First-principles data

| formula | space group | system | method | remark | vacuum work function [eV] | measured |
|---|---|---|---|---|---|---|
| Hf4SiP | P4/mcc | (101) surface, 4.0 Å film | DFT (PBEsol) | - | 3.6 | - |
| ordered SnS0.25Se1.75 | - | Sb_Se (site 7 of 7) in a sheet, 1 in 21 | r²SCAN+rVV10 | - | 5.9 | - |
| CaBaSb | P4/nmm, #129 | (100)-oriented surface, 12.3 Å film | DFT (PBEsol) | - | 2.7 | - |
| YScIr | P-62m | (10-10) surface, 6.1 Å film | HLE17 | - | 3.1 | - |
| ZrTiAg | - | (100) film, about 9 Å thick | r2SCAN meta-GGA | - | 3.4 | - |
| NiMn2O8 | - | Ru_Mn in a sheet, 1 in 6 | DFT (PBEsol) | doubtful | 7.4 | - |
| NiPt4V5 | P4/mmm, #123 | (101)-oriented surface, 5.3 Å film | HSE06 hybrid DFT | - | 4.5 | - |
| CuPt3Y2 | P6_3/mmc, #194 | (10-10)-oriented surface, 9.4 Å film | optB88-vdW | - | 3.7 | - |
| Au8AgIn2 | Immm | (001) surface, 17.7 Å film | WC | - | 4.5 | - |
| MgAg4Al2 | R-3m | (0001) surface, 13.9 Å film | r²SCAN+rVV10 | doubtful | 3.9 | - |
| PdSr2 | I4/mcm, #140 | (101)-oriented surface, 12.7 Å film | DFT (PBEsol) | - | 2.6 | - |
| Al4Ir5Hf | P4/mmm, #123 | (110)-oriented surface, 6.3 Å film | DFT (PBEsol) | - | 4.9 | - |
| W8Nb2Ta | C2/m, #12 | (001)-oriented surface, 13.7 Å film | r²SCAN+SOC | - | 3.9 | - |
| In4Cu2Au | - | (100) slab, about 11 Å thick (on the ordered crystal's own axes), with Cd for the outermost In | vdW-DF2 | - | 4.4 | - |
| Ir2Ti2Mg | P4/mbm, #127 | (100)-oriented surface, 11.1 Å film | r2SCAN meta-GGA | - | 3.9 | - |
| SnAgY | - | (10-10) slab, about 8 Å thick | DFT-LDA | - | 4.8 | - |
| Al5AuPtLa | Imm2, #44 | (010)-oriented surface, 10.9 Å film | DFT (PBEsol) | - | 4.1 | - |
| AuCaAs | P-6m2, #187 | (11-20)-oriented surface, 10.8 Å film | DFT (PBEsol) | doubtful | 3.9 | - |
| ZrScS | P4/nmm, #129 | (100)-oriented surface, 5.4 Å film | AM05 | - | 2.9 | - |
| CoSi (cobalt monosilicide) | Pnma, #62 | (100)-oriented surface, 5.3 Å film | DFT (PBEsol) | - | 5.0 | CoSi (P213): work function = 4.87 eV (polycrystal) |
| V5TaC4 | C2/m, #12 | (100)-oriented surface, 6.1 Å film | r²SCAN+SOC | - | 4.3 | - |
| TaW2S4Se2 | - | Sb substituting for Ta in a sheet, 1 in 5 | DFT (PBEsol) | doubtful | 5.2 | - |
| CuYbAs2 | P4/nmm, #129 | (100)-oriented surface, 7.8 Å film | r2SCAN meta-GGA | doubtful | 4.4 | - |
| Sc5SiTe4 | I4/m, #87 | (100)-oriented surface, 18.2 Å film | HSE06 hybrid DFT | - | 3.1 | - |
| AlZnBa2 | R3m, #160 | (11-20)-oriented surface, 4.5 Å film | r2SCAN meta-GGA | - | 2.4 | - |
| MgOsO4 | Cmmm | (010) surface, 6.5 Å film | MS-B86bl | doubtful | 5.9 | - |
| AuIn4Sb | R-3m | (11-20) surface, 9.2 Å film | DFT (PBEsol) | - | 4.2 | - |
| Pd2ZrLaSb2 | - | (11-20) slab, about 9 Å thick (on the ordered crystal's own axes), with Ce for the outermost La | r2SCAN meta-GGA | doubtful: the cells may be in different spin or electronic states, so their differences needn't come from the stated change | 3.8 | - |
| TiHf2Mg2 | I4/mmm, #139 | (110)-oriented surface, 6.4 Å film | DFT (PBEsol) | - | 3.7 | - |
| NiPd2Sc3 | P-3m1, #164 | (10-10)-oriented surface, 11.8 Å film | DFT (PBEsol) | - | 3.4 | - |
| Pd6Sb2P | P-62m | (10-10) surface, 6.0 Å film | HSE06 hybrid DFT | doubtful: the k-mesh, or the interpolation on it, may be too coarse | 4.6 | - |
| SnAuNiSb | - | (11-20) slab, about 10 Å thick (on the ordered crystal's own axes), with Ge for the outermost Sn | SG4 | - | 4.5 | - |